Simulation summary

Formula & Space group & System & Theory & Result \\
\hline
Hf4MoWPb2 & P4/mmm & - & r²SCAN & lattice parameter a 3.528 Å; c-axis lattice parameter 6.531 Å; ρ 14.38 g cm⁻³; mean distance to the closest neighbouring atom 2.944 Å; average distance d$_{avg}$ from Mo to the 8 nearest atoms 2.905 Å; average distance d$_{avg}$ from W to the 8 nearest atoms 2.905 Å \\
RhGaSe$_3$ & - & isolated sheet & r²SCAN & lattice parameter a 3.762 Å; lattice parameter b 6.348 Å; vertical distance between the top and bottom atoms 6.883 Å \\
trigonal W$_4$Se$_3$Te$_5$ & P3m1 & point defect As$_{\mathrm{Te}}$ (site 3 of 5), 1 in 15 & r2SCAN+rVV10 & lattice parameter a 3.443 Å; c-axis lattice parameter 27.28 Å; doped-site bond distance d$_{avg}$, averaged over the 3 nearest neighbours 2.540 Å; relative variation of the volume per atom -1.300 % \\
rhombohedral Ti$_3$Co$_4$Cu & R-3m & point defect Fe$_{\mathrm{Co}}$ (next to 6 Co, 3 Cu and 5 Ti), 1 in 16 & r²SCAN & lattice parameter a 4.093 Å; c-axis lattice parameter 20.10 Å; doped-site bond distance d$_{avg}$, averaged over the 14 nearest neighbours 2.676 Å; relative variation of the volume per atom -0.050 % \\
monoclinic Ba$_2$Ti$_6$O$_{13}$ & C2/m & point defect Y$_{\mathrm{Ba}}$, 1 in 4 & r²SCAN & lattice parameter a 14.72 Å; lattice parameter b 3.943 Å; c-axis lattice parameter 9.203 Å; relative variation of the volume per atom -1.180 % \\
rhombohedral HfSeH$_2$ & R-3m & - & HSE06+D3 & lattice parameter a 3.456 Å; c-axis lattice parameter 29.33 Å; ρ 8.521 g cm⁻³; mean distance to the closest neighbouring atom 2.179 Å; average layer spacing d$_{avg}$ 9.776 Å \\
Sr$_2$AuBi & - & film, in (110) orientation,, about 8 Å thick & GGA-PBEsol & lattice parameter a 5.552 Å; lattice parameter b 7.852 Å; mean distance to the closest neighbouring atom 3.293 Å; vertical distance between the top and bottom atoms 5.823 Å \\
Sc5SbTe4 & I4/m & - & r²SCAN & lattice parameter a 9.313 Å; c-axis lattice parameter 5.884 Å \\
CaLaCuSe2Te & Cmcm & Mg substituting for Cu, 1 in 6 & r²SCAN & lattice parameter a 4.167 Å; lattice parameter b 13.81 Å; c-axis lattice parameter 11.83 Å; doped-site bond distance d$_{avg}$, averaged over the 4 nearest neighbours 2.617 Å; relative variation of the volume per atom 1.607 % \\
monoclinic Zr$_2$TiS$_4$Se$_2$ & Cm & - & r2SCAN+D3(BJ) & lattice parameter a 18.85 Å; lattice parameter b 3.633 Å; c-axis lattice parameter 5.910 Å \\
monoclinic Co$_3$PtNi$_2$ & C2/m & - & r²SCAN & lattice parameter a 8.480 Å; lattice parameter b 2.609 Å; c-axis lattice parameter 6.911 Å; ρ 11.67 g cm⁻³; mean distance to the closest neighbouring atom 2.447 Å; interaxial angle β in the conventional cell 114.4 deg \\
monoclinic ZrFe$_5$Ga$_7$ & Cm & - & r²SCAN & lattice parameter a 9.915 Å; lattice parameter b 8.557 Å; c-axis lattice parameter 5.031 Å \\